DFT results

Within transition-state theory on rev-vdW-DF2//r²SCAN+rVV10, the reaction Ni(CO)4 → Ni(CO)3* + CO* (dissociative adsorption) on bare Al(111) surface (1.10 nm² slab cell) (remark: r2SCAN+rVV10 missed its lab check on barriers; the saddle may be that of another motion) is found to have a log10 of the reaction rate per free site in s⁻¹ from the gas at 1 Torr and 200 °C of 4.1, a log10 of the reaction rate per free site in s⁻¹ from the gas at 1 Torr and 300 °C of 3.5, a log10 of the reaction rate per free site in s⁻¹ from the gas at 1 Torr and 400 °C of 3.1, a base-10 logarithm of the rate constant (s⁻¹) at 100 °C, with an intermediate as the initial state of 11.5, a base-10 logarithm of the rate constant (s⁻¹) at 200 °C, with an intermediate as the initial state of 11.9 and a base-10 logarithm of the rate constant (s⁻¹) at 300 °C, with an intermediate as the initial state of 12.1. Within r²SCAN+rVV10, the ligand transfer O* + SF4 → O-SF3* + F*, which hands F to a top Sc atom (originally bonded to 5 O) on pristine bixbyite Sc2O3(111) surface (lateral cell area of 1.67 nm²) (remark: the ligand ends on another atom) is found to have a d(F-Sc) in the product for the intended bond of 3.69 angstrom and a d_S-O (new bond, product) of 1.64 angstrom. Vanadium (V, which isn't a vacancy) on Si's site next to a vacancy of Si in 4H-SiC (P63mc) (4H polytype, charge -1, spin 1, on the hexagonal site of Si and the quasi-cubic site of Si, about Cs symmetry, nucleus: V with 4 C at 1.77 to 2.01 Å, part of the defect, 3.1 Å from the atom with the most spin) was studied in PBEsol on HSE06 geometries (remark: not checked against measurements), where its vanadium-51 quadrupolar coupling CQ equals 6.91 MHz. Within r²SCAN, the Si interstitial in MoP (P-6m2) is found to have a Bader charge on Si of 1.16 e, a magnetic moment on the Si atom of 0 Bohr magnetons, a relaxation volume ΔV_rel of 14.0 Å³, a shortest silicon-phosphorus distance of 2.14 angstrom and a shortest silicon-molybdenum distance of 2.48 angstrom. Within r²SCAN with half a core hole, an O atom (neighbours Ga at 1.83 Å (which has 4 O), Zn at 1.92 Å (4 O), In at 2.09 Å (6 O)) in amorphous 1:1:4 indium-gallium-zinc oxide (undefected host, quenched structure no. 6, broadening width 1 eV, energies corrected to reproduce the experimental peak in ZnO) (remark: not checked against measurements; a learned potential made the glass) is found to have a maximum cross-section σ_max of the 1st of 2 O K-edge absorption peaks of 1.30 Mb and a peak absorption cross section at the oxygen K edge (2nd peak out of 2) of 0.81 Mb. Within r²SCAN+rVV10, a freestanding TiO2 thin film with (001) surfaces and 6 cation layers derived from the orthorhombic α-PbO2-type structure (Pbcn) (2×1 slab supercell, top and bottom each binding 5 H2O per 50 Å² cell, (hkl) in the 4.5 × 5.5 × 4.9 Å setting) (remark: not checked against measurements; some molecules are loosely bound and turn easily; sensitive to the arrangement of H; the k-mesh can miss a band edge) is found to have an Eea relative to the bulk conduction-band edge (mean of both sides) of 3.63 eV. A C atom (bonded to 3 H and Si; one of 3 alike) of intact adsorbed SiMe3(NMe2) on Cu2O(111) (clean surface) (θ = 0.81 nm⁻²) was studied in r²SCAN+rVV10 (remark: another termination may be more stable; the surface is metastable, as it has a lower form), where its d(C–H) equals 1.09 angstrom, its d(C–Si) equals 1.86 angstrom and its height above the topmost non-hydrogen atom of the adsorbate-free surface equals 2.2 angstrom. the dissociation of adsorbed SiH4 into adsorbed SiH3 and adsorbed H on the Si-terminated (011) surface of MnP-type RhSi (b < a < c setting) precovered with 8.8 Cl per nm² (simulation cell of 1.58 nm² in the surface plane) was studied in RPBE//rev-vdW-DF2 (remark: not checked against measurements), where its reaction energy with each species adsorbed separately equals -0.27 eV.